At the HSE06 level, V<sub>O</sub> in antipolar orthorhombic HfO<sub>2</sub> (direct coordinates 0.0 0.02 0.74, Wyckoff symbol 8c) (remark: further charges may be stable) shows a (+2/+1) thermodynamic transition level above the valence band edge of 3.90 eV, a (+2/+1) thermodynamic transition level below the conduction band edge of 2.07 eV, a (+1/0) thermodynamic transition level above the valence band edge of 3.94 eV, a (+1/0) thermodynamic transition level below the conduction band edge of 2.03 eV, a (0/-1) thermodynamic transition level above the valence band edge of 5.52 eV and a (0/-1) thermodynamic transition level below the conduction band edge of 0.45 eV. At the r2SCAN+rVV10 with HSE06 band edges level, N<sub>Se</sub> in Bi<sub>2</sub>Se<sub>2</sub>S (R3m, rhombohedral) (position 3a, x/a = 0, y/b = 0, z/c = 0.39) (remark: further charges may be stable) shows a (+1/-1) thermodynamic transition level above the valence band edge of 0.02 eV and a (+1/-1) thermodynamic transition level below the conduction band edge of 1.09 eV. According to r2SCAN with HSE06 band edges, V<sub>Hg</sub> in CuHg<sub>2</sub>InS<sub>4</sub> (Pmn2<sub>1</sub>, orthorhombic) has a (0/-2) thermodynamic transition level above the valence band edge of 0.24 eV and a (0/-2) thermodynamic transition level below the conduction band edge of 0.48 eV. According to r2SCAN with HSE06 band edges, Tm on Mg's site in MgBeS2 (I-42d) (remark: further charges may be stable; 4f levels left out) has a (+1/0) thermodynamic transition level above the valence band edge of 3.63 eV and a (+1/0) thermodynamic transition level below the conduction band edge of 0.55 eV. At the DD-RSH-CAM level, Mg vacancy in MgHgCd2S4 (I-42m) shows a (+4/+2) thermodynamic transition level above the valence band edge of 0.65 eV, a (+4/+2) thermodynamic transition level below the conduction band edge of 2.14 eV, a (+2/0) thermodynamic transition level above the valence band edge of 1.24 eV, a (+2/0) thermodynamic transition level below the conduction band edge of 1.55 eV, a (0/-2) thermodynamic transition level above the valence band edge of 1.74 eV and a (0/-2) thermodynamic transition level below the conduction band edge of 1.06 eV. At the HSE06 level, Sc on Hf's site next to Ta on Hf's site in HfZrO4 (Pc) (an ordered alloy) (remark: some electrons of Sc_Hf–Ta_Hf(-4) may be the host's own; some electrons of Sc_Hf–Ta_Hf(-5) may be the host's own) shows a (-4/-5) thermodynamic transition level above the valence band edge of 5.57 eV and a (-4/-5) thermodynamic transition level below the conduction band edge of 0.01 eV. At the r2SCAN with HSE06 band edges level, N<sub>O</sub> in La<sub>6</sub>MoO<sub>12</sub> (R-3, rhombohedral) (18f lattice site located at 0.04, 0.18, 0.89) shows a (+3/+2) thermodynamic transition level above the valence band edge of 0.92 eV and a (+3/+2) thermodynamic transition level below the conduction band edge of 2.80 eV. At the DD-RSH-CAM level, O<sub>i</sub> in BaSi<sub>2</sub>O<sub>5</sub> (Pnma, orthorhombic) shows a (-1/-2) thermodynamic transition level above the valence band edge of 5.34 eV and a (-1/-2) thermodynamic transition level below the conduction band edge of 3.81 eV. At the r2SCAN with HSE06 band edges level, Dy<sub>Zn</sub> in Zn<sub>3</sub>BeSe<sub>4</sub> (I-42m, tetragonal) (position 2a, x/a = 0, y/b = 0, z/c = 0) (remark: further charges may be stable; 4f levels left out) shows a (+1/-1) thermodynamic transition level above the valence band edge of 2.77 eV and a (+1/-1) thermodynamic transition level below the conduction band edge of 0.20 eV. At the r2SCAN+rVV10 with HSE06 band edges level, Mg on Al's site in Al4SbAs3 (P-43m) (remark: further charges may be stable) shows a (0/-1) thermodynamic transition level above the valence band edge of 0.13 eV and a (0/-1) thermodynamic transition level below the conduction band edge of 1.23 eV. At the PBE0 level, V<sub>Mg</sub>–Al<sub>Mg</sub> in periclase (MgO) shows a (+2/+1) thermodynamic transition level above the valence band edge of 0.39 eV, a (+1/0) thermodynamic transition level above the valence band edge of 0.83 eV and a (0/-1) thermodynamic transition level above the valence band edge of 1.11 eV. According to HSE06, Cu vacancy in CuNiSbS3 (P212121) has a (0/-1) thermodynamic transition level above the valence band edge of 0.02 eV and a (0/-1) thermodynamic transition level below the conduction band edge of 1.40 eV.